{"compound": "bcc W(110) / 4 atomic planes of W2N (fcc metal with ordered N in half of its octahedral holes)(001) / bcc W(110) junction", "system": "bottom-up layer order, 8:3:8 surface meshes in the common cell, largest strain 3%, in-plane misorientation of close-packed rows 8° between layers 1 and 2 and 8° between layers 2 and 3", "method": "r2SCAN", "remark": "an idealized interface; a layer is distorted or partly rebuilt; a lower structure may exist", "interlayer spacing (between the lower W and the W2N) [Å]": 2.12, "shortest W-N distance (between the lower W and the W2N) [Å]": 2.12, "shortest W-W distance (between the lower W and the W2N) [Å]": 2.54}
{"compound": "junction with 4 monolayers of bcc Mo(110) between two fcc Cu(111) electrodes", "system": "stacking sequence from the bottom, 10:8:10 surface-cell match, coherency strain at most 1.1%, relative azimuthal rotation of close-packed rows between neighbours 6° then 6°, untwinned leads of identical orientation", "method": "r2SCAN", "remark": "an idealized interface", "interlayer spacing (between the Mo and the upper Cu) [Å]": 2.26, "shortest Mo-Cu distance (between the Mo and the upper Cu) [Å]": 2.63}
{"compound": "fcc Cu(111) / 4 atomic planes of fcc Rh(111) / fcc Cu(111) junction", "system": "stack read upward, imposed strain up to 3.9%, close-packed rows along a common direction, upper lead aligned with the lower", "method": "r2SCAN", "remark": "an idealized interface", "interlayer spacing (between the lower Cu and the Rh) [Å]": 2.17, "shortest Cu-Rh distance (between the lower Cu and the Rh) [Å]": 2.63}
{"compound": "N-terminated rock-salt TiN(111) / hcp Ru(0001) junction", "system": "layers listed bottom to top, 7:9 commensurate supercell, up to 1.2% strain, close-packed directions misaligned by 19° between successive crystals", "method": "r2SCAN", "remark": "an idealized interface", "interlayer spacing (between the lower TiN and the upper Ru) [Å]": 1.78, "shortest N-Ru distance (between the lower TiN and the upper Ru) [Å]": 2.00, "shortest Ti-Ru distance (between the lower TiN and the upper Ru) [Å]": 2.84}
{"compound": "the bcc Mo(110) / I4/mmm Pt2Si(112) junction", "system": "listed from the bottom up, matched at 6:2 surface cells, strained by up to 2.9%, each crystal's close-packed rows turned from the last one's by 16°", "method": "r2SCAN", "remark": "an idealized interface", "interlayer spacing (between the lower Mo and the upper Pt2Si) [Å]": 2.28, "shortest Mo-Si distance (between the lower Mo and the upper Pt2Si) [Å]": 2.63, "shortest Mo-Pt distance (between the lower Mo and the upper Pt2Si) [Å]": 2.67}
{"compound": "CsCl-type NiAl(110) / 4 atomic planes of W2N (fcc metal with ordered N in half of its octahedral holes)(001) / CsCl-type NiAl(110) junction", "system": "bottom-up layer order, 3:2:3 surface meshes in the common cell, largest strain 3.7%, in-plane misorientation of close-packed rows 11° between layers 1 and 2 and 11° between layers 2 and 3", "method": "r2SCAN", "remark": "an idealized interface", "interlayer spacing (between the lower NiAl and the W2N) [Å]": 2.33, "shortest Al-N distance (between the lower NiAl and the W2N) [Å]": 2.24, "shortest Al-W distance (between the lower NiAl and the W2N) [Å]": 2.65, "shortest Ni-N distance (between the lower NiAl and the W2N) [Å]": 3.28, "shortest Ni-W distance (between the lower NiAl and the W2N) [Å]": 2.44}
{"compound": "Al-terminated θ-CuAl2(110) / 4 atomic planes of hcp Ti(0001) / Al-terminated θ-CuAl2(110) junction", "system": "bottom-up, matched 1:3:1 in-plane cells, ≤ 3.7% lattice strain, aligned close-packed directions", "method": "r2SCAN", "remark": "an idealized interface", "interlayer spacing (between the lower CuAl2 and the Ti) [Å]": 2.05, "shortest Al-Ti distance (between the lower CuAl2 and the Ti) [Å]": 2.68, "shortest Cu-Ti distance (between the lower CuAl2 and the Ti) [Å]": 2.79}
{"compound": "Ta-terminated rock-salt TaN(111) / CsCl-type RuAl(110) junction", "system": "layers listed bottom to top, 12:8 commensurate supercell, up to 2.2% strain, close-packed directions misaligned by 8° between successive crystals", "method": "r2SCAN", "remark": "an idealized interface", "interlayer spacing (between the lower TaN and the upper RuAl) [Å]": 2.27, "shortest N-Al distance (between the lower TaN and the upper RuAl) [Å]": 3.57, "shortest N-Ru distance (between the lower TaN and the upper RuAl) [Å]": 3.53, "shortest Ta-Al distance (between the lower TaN and the upper RuAl) [Å]": 2.76, "shortest Ta-Ru distance (between the lower TaN and the upper RuAl) [Å]": 2.49}
{"compound": "the fcc Cu(111) / 1 atomic plane of rock-salt TiN(001) / fcc Cu(111) junction", "system": "listed from the bottom up, matched at 5:3:5 surface cells, strained by up to 2.3%, each crystal's close-packed rows turned from the last one's by 14° then 14°, the two leads aligned", "method": "r2SCAN", "remark": "an idealized interface", "interlayer spacing (between the TiN and the upper Cu) [Å]": 2.33, "shortest N-Cu distance (between the TiN and the upper Cu) [Å]": 2.09, "shortest Ti-Cu distance (between the TiN and the upper Cu) [Å]": 2.55}
{"compound": "the L12 Al3Sc(111) / 2 atomic planes of rock-salt TiN(001) / L12 Al3Sc(111) junction", "system": "listed from the bottom up, matched at 3:10:3 surface cells, strained by up to 2.3%, close-packed rows parallel, the two leads aligned", "method": "r2SCAN", "remark": "an idealized interface", "interlayer spacing (between the TiN and the upper Al3Sc) [Å]": 2.58, "shortest N-Al distance (between the TiN and the upper Al3Sc) [Å]": 2.12, "shortest N-Sc distance (between the TiN and the upper Al3Sc) [Å]": 2.38, "shortest Ti-Al distance (between the TiN and the upper Al3Sc) [Å]": 2.78, "shortest Ti-Sc distance (between the TiN and the upper Al3Sc) [Å]": 3.04}
{"compound": "CsCl-type NiAl(110) / C11b MoSi2(110) junction", "system": "layers listed bottom to top, 8:5 commensurate supercell, up to 1.7% strain, close-packed directions misaligned by 24° between successive crystals", "method": "r2SCAN", "remark": "an idealized interface", "interlayer spacing (between the lower NiAl and the upper MoSi2) [Å]": 2.19, "shortest Al-Si distance (between the lower NiAl and the upper MoSi2) [Å]": 2.66, "shortest Al-Mo distance (between the lower NiAl and the upper MoSi2) [Å]": 2.54, "shortest Ni-Si distance (between the lower NiAl and the upper MoSi2) [Å]": 2.26, "shortest Ni-Mo distance (between the lower NiAl and the upper MoSi2) [Å]": 2.96}
{"compound": "Ti-terminated C49 TiSi2(010) / 7 atomic planes of N-terminated rock-salt TiN(111) / Ti-terminated C49 TiSi2(010) junction", "system": "bottom-up, matched 3:5:3 in-plane cells, ≤ 2.2% lattice strain, aligned close-packed directions", "method": "r2SCAN", "remark": "an idealized interface; a lower structure may exist", "interlayer spacing (between the TiN and the upper TiSi2) [Å]": 1.26, "shortest N-Si distance (between the TiN and the upper TiSi2) [Å]": 1.77, "shortest N-Ti distance (between the TiN and the upper TiSi2) [Å]": 2.00, "shortest Ti-Si distance (between the TiN and the upper TiSi2) [Å]": 3.01, "shortest Ti-Ti distance (between the TiN and the upper TiSi2) [Å]": 2.85}
{"compound": "bcc Mo(110) / 9 atomic planes of O-terminated monoclinic MoO2(010) / bcc Mo(110) junction", "system": "bottom-up layer order, 12:3:12 surface meshes in the common cell, largest strain 2.8%, in-plane misorientation of close-packed rows 12° between layers 1 and 2 and 12° between layers 2 and 3", "method": "r2SCAN", "remark": "an idealized interface; a layer is distorted or partly rebuilt; a lower structure may exist", "interlayer spacing (between the MoO2 and the upper Mo) [Å]": 1.37, "shortest O-Mo distance (between the MoO2 and the upper Mo) [Å]": 2.05, "shortest Mo-Mo distance (between the MoO2 and the upper Mo) [Å]": 2.62}
{"compound": "N-terminated rock-salt TiN(111) / Al-terminated θ-CuAl2(110) junction", "system": "layers listed bottom to top, 19:7 commensurate supercell, up to 1.4% strain, close-packed directions misaligned by 10° between successive crystals", "method": "r2SCAN", "remark": "an idealized interface; a layer is distorted or partly rebuilt; a lower structure may exist", "interlayer spacing (between the lower TiN and the upper CuAl2) [Å]": 1.13, "shortest N-Al distance (between the lower TiN and the upper CuAl2) [Å]": 1.89, "shortest N-Cu distance (between the lower TiN and the upper CuAl2) [Å]": 2.97, "shortest Ti-Al distance (between the lower TiN and the upper CuAl2) [Å]": 2.73, "shortest Ti-Cu distance (between the lower TiN and the upper CuAl2) [Å]": 3.86}
{"compound": "C54 TiSi2(001) / 4 atomic planes of Mo2N (fcc metal with ordered N in half of its octahedral holes)(001) / C54 TiSi2(001) junction", "system": "bottom crystal first, 7:8:7 matched surface cells, up to 2% strain, close-packed rows rotated 14° in the second crystal and 14° from those in the third, indexed with a < b < c", "method": "r2SCAN", "remark": "an idealized interface", "interlayer spacing (between the lower TiSi2 and the Mo2N) [Å]": 2.28, "shortest Si-N distance (between the lower TiSi2 and the Mo2N) [Å]": 2.94, "shortest Si-Mo distance (between the lower TiSi2 and the Mo2N) [Å]": 2.42, "shortest Ti-N distance (between the lower TiSi2 and the Mo2N) [Å]": 2.15, "shortest Ti-Mo distance (between the lower TiSi2 and the Mo2N) [Å]": 2.63}
{"compound": "metal/barrier/metal stack of fcc Ir(111), 4 atomic planes of NaCl-structure TaC(001), and fcc Ir(111)", "system": "stacking sequence from the bottom, 15:10:15 surface-cell match, coherency strain at most 2.4%, relative azimuthal rotation of close-packed rows between neighbours 4° then 4°, untwinned leads of identical orientation", "method": "r2SCAN", "remark": "an idealized interface", "interlayer spacing (between the lower Ir and the TaC) [Å]": 1.94, "shortest Ir-C distance (between the lower Ir and the TaC) [Å]": 2.01, "shortest Ir-Ta distance (between the lower Ir and the TaC) [Å]": 2.71}
{"compound": "CsCl-type IrAl(110) / 4 atomic planes of hcp Ru(0001) / CsCl-type IrAl(110) junction", "system": "bottom-up, matched 5:10:5 in-plane cells, ≤ 3.2% lattice strain, aligned close-packed directions", "method": "r2SCAN", "remark": "an idealized interface", "interlayer spacing (between the Ru and the upper IrAl) [Å]": 2.27, "shortest Ru-Al distance (between the Ru and the upper IrAl) [Å]": 2.56, "shortest Ru-Ir distance (between the Ru and the upper IrAl) [Å]": 2.67}
{"compound": "fcc Rh(111) / one sheet of h-BN / fcc Rh(111) junction", "system": "listed from the bottom up, matched at 13:16:13 surface cells, strained by up to 1.8%, each crystal's close-packed rows turned from the last one's by 14° then 14°, the two leads aligned, taking the sheet's zigzag rows", "method": "r2SCAN+rVV10", "remark": "an idealized interface; a layer is distorted or partly rebuilt", "interlayer spacing (between the lower Rh and the h-BN) [Å]": 2.68, "shortest Rh-B distance (between the lower Rh and the h-BN) [Å]": 2.37, "shortest Rh-N distance (between the lower Rh and the h-BN) [Å]": 2.15}
{"compound": "hcp Ru(0001) / 4 atomic planes of fcc Ir(111) / hcp Ru(0001) junction", "system": "listed bottom to top, strain ≤ 0.4%, close-packed rows parallel", "method": "r2SCAN", "remark": "an idealized interface", "interlayer spacing (between the Ir and the upper Ru) [Å]": 2.17, "shortest Ir-Ru distance (between the Ir and the upper Ru) [Å]": 2.68}
{"compound": "hcp Ru(0001) / 4 atomic planes of bcc Ta(110) / fcc Rh(111) junction", "system": "bottom-up layer order, 11:9:11 surface meshes in the common cell, largest strain 0.3%, in-plane misorientation of close-packed rows 5° between layers 1 and 2 and 5° between layers 2 and 3", "method": "r2SCAN", "remark": "an idealized interface", "interlayer spacing (between the Ta and the upper Rh) [Å]": 2.21, "shortest Ta-Rh distance (between the Ta and the upper Rh) [Å]": 2.58}
{"compound": "fcc Cu/CsCl-type RuSi interface with (111)/(110) orientation", "system": "layers listed bottom to top, 20:9 commensurate supercell, up to 1.1% strain, close-packed directions misaligned by 14° between successive crystals", "method": "r2SCAN", "remark": "an idealized interface", "interlayer spacing (between the lower Cu and the upper RuSi) [Å]": 2.25, "shortest Cu-Si distance (between the lower Cu and the upper RuSi) [Å]": 2.32, "shortest Cu-Ru distance (between the lower Cu and the upper RuSi) [Å]": 2.52}
{"compound": "hcp Ru(0001) / C2/m CuAl(010) junction", "system": "layers listed bottom to top, 11:1 commensurate supercell, up to 2.7% strain, close-packed directions misaligned by 5° between successive crystals", "method": "r2SCAN", "remark": "an idealized interface; a lower structure may exist", "interlayer spacing (between the lower Ru and the upper CuAl) [Å]": 2.14, "shortest Ru-Al distance (between the lower Ru and the upper CuAl) [Å]": 2.54, "shortest Ru-Cu distance (between the lower Ru and the upper CuAl) [Å]": 2.66}
{"compound": "rock-salt TiC(001) / bcc Mo(110) junction", "system": "layers listed bottom to top, 5:7 commensurate supercell, up to 1.5% strain, close-packed directions misaligned by 9° between successive crystals", "method": "r2SCAN", "remark": "an idealized interface", "interlayer spacing (between the lower TiC and the upper Mo) [Å]": 2.15, "shortest C-Mo distance (between the lower TiC and the upper Mo) [Å]": 2.10, "shortest Ti-Mo distance (between the lower TiC and the upper Mo) [Å]": 2.60}
{"compound": "C11b MoSi2(110) / 1 atomic plane of rock-salt TiN(001) / C11b MoSi2(110) junction", "system": "bottom-up layer order, 6:12:6 surface meshes in the common cell, largest strain 2.5%, in-plane misorientation of close-packed rows 3° between layers 1 and 2 and 3° between layers 2 and 3", "method": "r2SCAN", "remark": "an idealized interface; a layer is distorted or partly rebuilt", "interlayer spacing (between the TiN and the upper MoSi2) [Å]": 2.46, "shortest N-Si distance (between the TiN and the upper MoSi2) [Å]": 1.82, "shortest N-Mo distance (between the TiN and the upper MoSi2) [Å]": 2.19, "shortest Ti-Si distance (between the TiN and the upper MoSi2) [Å]": 2.48, "shortest Ti-Mo distance (between the TiN and the upper MoSi2) [Å]": 2.77}
{"compound": "the CsCl-type NiAl(110) / 7 atomic planes of N-terminated rock-salt TaN(111) / CsCl-type NiAl(110) junction", "system": "listed from the bottom up, matched at 8:11:8 surface cells, strained by up to 2.4%, each crystal's close-packed rows turned from the last one's by 8° then 8°", "method": "r2SCAN", "remark": "an idealized interface; a lower structure may exist", "interlayer spacing (between the TaN and the upper NiAl) [Å]": 1.71, "shortest N-Al distance (between the TaN and the upper NiAl) [Å]": 1.85, "shortest N-Ni distance (between the TaN and the upper NiAl) [Å]": 1.89, "shortest Ta-Al distance (between the TaN and the upper NiAl) [Å]": 2.97, "shortest Ta-Ni distance (between the TaN and the upper NiAl) [Å]": 2.58}
{"compound": "RhAl(110)/TiN(111)/RhAl(110) sandwich with CsCl-type RhAl and 7 atomic planes of N-terminated rock-salt TiN", "system": "bottom-up layer order, 6:10:6 surface meshes in the common cell, largest strain 1.7%, in-plane misorientation of close-packed rows 19° between layers 1 and 2 and 19° between layers 2 and 3", "method": "r2SCAN", "remark": "an idealized interface", "interlayer spacing (between the lower RhAl and the TiN) [Å]": 1.74, "shortest Al-N distance (between the lower RhAl and the TiN) [Å]": 1.88, "shortest Al-Ti distance (between the lower RhAl and the TiN) [Å]": 2.79, "shortest Rh-N distance (between the lower RhAl and the TiN) [Å]": 2.06, "shortest Rh-Ti distance (between the lower RhAl and the TiN) [Å]": 2.91}
{"compound": "fcc Cu(111) / Sc-terminated CrB-type ScSi(010) junction", "system": "layers listed bottom to top, 16:6 commensurate supercell, up to 0.9% strain, close-packed directions misaligned by 5° between successive crystals", "method": "r2SCAN", "remark": "an idealized interface", "interlayer spacing (between the lower Cu and the upper ScSi) [Å]": 2.18, "shortest Cu-Si distance (between the lower Cu and the upper ScSi) [Å]": 2.38, "shortest Cu-Sc distance (between the lower Cu and the upper ScSi) [Å]": 2.50}
{"compound": "B20 CoSi(001) / 7 atomic planes of Ti-terminated rock-salt TiN(111) / B20 CoSi(001) junction", "system": "bottom-up layer order, 5:12:5 surface meshes in the common cell, largest strain 2.4%, in-plane misorientation of close-packed rows 7° between layers 1 and 2 and 7° between layers 2 and 3", "method": "r2SCAN", "remark": "an idealized interface", "interlayer spacing (between the TiN and the upper CoSi) [Å]": 2.40, "shortest N-Si distance (between the TiN and the upper CoSi) [Å]": 3.27, "shortest N-Co distance (between the TiN and the upper CoSi) [Å]": 3.18, "shortest Ti-Si distance (between the TiN and the upper CoSi) [Å]": 2.38, "shortest Ti-Co distance (between the TiN and the upper CoSi) [Å]": 2.30}
{"compound": "metal/barrier/metal stack of fcc Rh(111), 4 atomic planes of NaCl-structure TaN(001), and fcc Rh(111)", "system": "bottom-up layer order, 15:10:15 surface meshes in the common cell, largest strain 2.2%, in-plane misorientation of close-packed rows 4° between layers 1 and 2 and 4° between layers 2 and 3, twinned electrodes", "method": "r2SCAN", "remark": "an idealized interface", "interlayer spacing (between the TaN and the upper Rh) [Å]": 2.48, "shortest N-Rh distance (between the TaN and the upper Rh) [Å]": 2.55, "shortest Ta-Rh distance (between the TaN and the upper Rh) [Å]": 2.37}
{"compound": "RuAl(110)/TiN(111)/RuAl(110) sandwich with CsCl-type RuAl and 7 atomic planes of Ti-terminated rock-salt TiN", "system": "bottom-up layer order, 6:10:6 surface meshes in the common cell, largest strain 1.6%, in-plane misorientation of close-packed rows 19° between layers 1 and 2 and 19° between layers 2 and 3", "method": "r2SCAN", "remark": "an idealized interface", "interlayer spacing (between the TiN and the upper RuAl) [Å]": 2.31, "shortest N-Al distance (between the TiN and the upper RuAl) [Å]": 3.62, "shortest N-Ru distance (between the TiN and the upper RuAl) [Å]": 3.41, "shortest Ti-Al distance (between the TiN and the upper RuAl) [Å]": 2.63, "shortest Ti-Ru distance (between the TiN and the upper RuAl) [Å]": 2.33}
{"compound": "fcc Cu(111) / Pmmn Cu3Al(100) junction", "system": "from bottom to top, 4:1 cell coincidence, strain no more than 1.1%, close-packed rows aligned", "method": "r2SCAN", "remark": "an idealized interface", "interlayer spacing (between the lower Cu and the upper Cu3Al) [Å]": 2.08, "shortest Cu-Al distance (between the lower Cu and the upper Cu3Al) [Å]": 2.56, "shortest Cu-Cu distance (between the lower Cu and the upper Cu3Al) [Å]": 2.54}
{"compound": "fcc Cu(001) / Si-terminated C11b MoSi2(001) junction", "system": "layers listed bottom to top, 8:5 commensurate supercell, up to 0.1% strain, close-packed directions misaligned by 18° between successive crystals", "method": "r2SCAN", "remark": "an idealized interface", "interlayer spacing (between the lower Cu and the upper MoSi2) [Å]": 1.52, "shortest Cu-Si distance (between the lower Cu and the upper MoSi2) [Å]": 2.27, "shortest Cu-Mo distance (between the lower Cu and the upper MoSi2) [Å]": 2.82}